crystal, space group, system, theory, remark, result
substitutional In on an Hf site near the amorphous HfO2/amorphous InGaZnO4 interface, -, "interface 1, depth 5.7 Å into a-HfO2, 7 oxygen neighbors", DFT-HSE06, one site in one model, "net magnetic moment (spin only) in charge state -1 0.00 Bohr magnetons; nearest-neighbour distance of the In atom (In–O), q = -1 2.052 Å; IAO-based partial atomic charge on In at total charge -1 1.14 e"
amorphous In2O3 capped with amorphous HfO2, -, In atom (bonded to 5 O at 2.11 to 2.34 Å; 2.8 Å from the defect's centre; 3.4 Å into the amorphous In2O3 from the interface) at an O vacancy with 2 N in place of 2 O beside it (charge +5; spin moment 1 μB; 0.7 Å into the amorphous In2O3 from the interface) in a stack, r²SCAN ΔSCF on HSE06 geometries, atoms' shifts narrowly missed their lab check; one small model of the interface; the mean of any spin-split line; includes a wider rearrangement of the stack; an unsure alignment; atoms move off their sites; the defect has rebonded away from its first site, ΔEB(In 3d) referenced to the average line position inside the a-In2O3 layer without the defect 0.73 eV
Fe(NH2OH)2(H2O)4²⁺ (aq), -, "octahedral, quintet, ligand bound by 1 O on N and 1 amine N, protonated at O on N and amine N; ligand, in any protonation state: hydroxylamine", ωB97M-V/SMD//B3LYP-D4 with 12 explicit outer waters, -, total IAO charge of the explicit outer hydration shell 0.28 e
reaction Ir(C2H4)2(acac)* → Ir(C2H4)(acac)* + C2H4* on Ir(211) precovered with 1.6 acac per nm², -, "1.82 nm² cell, acac: acetylacetonate", r²SCAN+rVV10//rev-vdW-DF2, "the same calculation in rev-vdW-DF2 missed its lab check on clean surfaces' barriers; the layer has a lower arrangement that the search missed; the barrier may be too high, as the path starts above the reactants' lowest state; the layer rearranges into a higher form than its reference, and a lower one may exist; the search may have missed a lower arrangement of the layer; DFT didn't follow the whole path", "forward barrier Ea,fwd, referenced to the adsorbed reactant 0.70 eV; transition-state energy relative to the gas-phase reactant -2.04 eV"
gas-phase adduct of YCl3 with Si2Cl6 preceding the silylation step that forms Y(SiCl3)Cl2 and SiCl4, -, singlet spin state, r²SCAN-D4//ωB97X-D3(BJ), not checked against measurements, "H_rel (298 K, separated reactants as zero) -55.7 kJ/mol"
bixbyite In2O3, Ia-3, "N on O's site, net spin 1 μB at charge +2 and 0 μB at charge +1", HISS, one charge is never the lowest (negative U), generalised configuration coordinate offset ΔQ between the +2 and +1 charge states 3.36 amu^½ Å; largest single-atom relaxation between charge states +2 and +1 0.28 Å
dissociation of adsorbed SiH4 into adsorbed SiH3 and adsorbed H on the Si-terminated (011) surface of IrSi (b < a < c setting) precovered with 5.7 F per nm², -, surface cell area 1.57 nm², rev-vdW-DF2, the layer has a lower arrangement that the search missed; the saddle has no imaginary mode on a rigid slab; the surface itself rearranges; the layer rearranges into a lower form than its reference, "Si-H separation at the saddle point for the dissociating bond 1.94 Å; q_ads(TS), net Bader charge 0.72 e"
cubic beryllium selenide, "F-43m, No. 216", "sheared along [-1-12] on (111), cell otherwise free to relax", DFT-r2SCAN, -, "bond distance r_Be–Se (bond with the largest elongation, shear strain 31.5%) 2.603 Å"
amorphous ternary oxide containing indium and zinc in a mole ratio of 1 to 3, -, "H atom (neighbours Zn at 1.55 Å (which has 3 O), Zn at 1.83 Å (4 O), Zn at 2.13 Å (4 O); nearest O at 2.14 and 2.52 Å) at interstitial H (charge -1; as H on metal; nearest metals Zn at 1.5 Å, Zn at 1.8 Å, Zn at 2.1 Å, Zn at 2.7 Å and Zn at 3.1 Å)", LAK on r²SCAN geometries, "such values missed their lab check, which had only other elements; a learned potential made the glass; usually not the lowest form at this charge", quadrupolar coupling C_Q(²H) 0.075 MHz; asymmetry parameter of the nuclear quadrupole interaction 0.43
inward hopping of B at the Si termination of tetragonal WSi2(112), -, "1.2 boron atoms nm⁻², surface to subsurface (depth ≤ 2.15 Å), most stable site in each region", r²SCAN+rVV10 on rescaled rev-vdW-DF2 geometries, "not checked against measurements; metastable, as a structure with a displaced host atom lies lower; not the effective barrier, as the route passes a lower minimum that would trap the atom", "saddle-point energy relative to the initial site, ZPE not included 0.23 eV"
HfZrO4, Pc, "S on O's site, polar orthorhombic phase, Hf and Zr in alternate (001) planes, charge -1, spin 1/2, on the O site with 1 Hf and 2 Zr at a mean 2.11 Å, about C1 symmetry, nucleus: O with 2 Zr at 2.13 to 2.14 Å and 2 Hf at 2.15 to 2.20 Å, 2.13 Å from the atom with the most spin", PBEsol on HSE06 geometries, -, ¹⁷O isotropic hyperfine coupling constant 2.13 MHz; ¹⁷O dipolar hyperfine coupling T (A∥ = a_iso + 2T) -4.83 MHz; ¹⁷O nuclear quadrupole coupling e²Qq/h -1.06 MHz; Voronoi spin population of the atom 0.065 electrons
zinc-blende carborundum, -, "pair made of silicon-site boron and silicon-site boron, 3C polytype, charge 0, Cs symmetry, local vibrational mode: the highest of 4, mainly a stretch of C-B", RPBE at r²SCAN's lattice, may lie within the host's longitudinal optical band, mode frequency (harmonic) 962 cm-1
Ir substituted for a single top-layer N atom at the (100) face of TiN, -, Ir moves off-site on relaxation, r²SCAN+rVV10 on rescaled rev-vdW-DF2 geometries, "the same calculation in rev-vdW-DF2 missed its lab check on pure metals; run without spin, though it may be magnetic", "E_f(Ir_N) with μ_Ir from bulk Ir and μ_N = E(NH3, g) − 3/2 E(H2) 2.71 eV; E_segr from a like site at 4.3 Å depth to this site (negative if exothermic) -4.57 eV"
amorphous phase of In-Ga-Zn-O with 3:2:1 cation stoichiometry, -, "O atom (bonded to 4 In at 2.11 to 2.40 Å), pristine, quenched model 7", r²SCAN with semicore states, such values missed their lab check; a learned potential made the glass, electric quadrupole coupling constant C_Q of the O-17 nucleus -2.79 MHz
an extra B atom in amorphous MoN, -, "relaxed from the largest voids, mean over sites", PBEsol on r²SCAN geometries, the same calculation in r2SCAN missed its lab check; a learned potential made the glass; single hops understate the barrier to diffusion, "minimum single-hop barrier 1.04 eV; solution energy at the saddle point of the lowest-barrier hop, relative to bulk B 0.60 eV"
CuZn, Pm-3m, "(111) surface, 16.9 Å slab, with a stepped cut in a cell of 4.13 × 7.15 Å", DFT-r2SCAN, may depend on the slab's thickness, electron work function 4.42 eV